- Eu2O2Te [I4/mmm, no. 139]: DFT-r2SCAN log moment slope with log volume 0.03, hydrostatic bulk modulus 50.4 GPa
- NiRhPtAl [I-4m2, no. 119]: DFT-r2SCAN log moment slope with log volume 0.90, hydrostatic bulk modulus 220 GPa
- Y5Bi [Cmmm, no. 65]: DFT-r2SCAN log moment slope with log volume 0.75, hydrostatic bulk modulus 44.5 GPa
- Sc2Si [Pnma, no. 62]: DFT-r2SCAN log moment slope with log volume 0.37, hydrostatic bulk modulus 84.0 GPa
- Ni2FeAl [I4/mmm, no. 139]: DFT-r2SCAN log moment slope with log volume 0.78, hydrostatic bulk modulus 180 GPa
- Sc6AlSb2 [P-62m]: DFT-r2SCAN log moment slope with log volume 0.29, hydrostatic bulk modulus 72.9 GPa
- La3Fe4Si4 [I-43m, no. 217]: DFT-r2SCAN log moment slope with log volume 1.20, hydrostatic bulk modulus 87.8 GPa
- Ti3TaIn2 [P4/mmm, no. 123]: DFT-r2SCAN log moment slope with log volume 8.62, hydrostatic bulk modulus 110 GPa